We ran AFQMC on cohesion (with the RPA's size correction) on ScAl₂CON (R3̄m) and found that its AFQMC atomization energy per atom is 6.19 eV/atom and its relative correlation contribution to the cohesive energy is 32 %.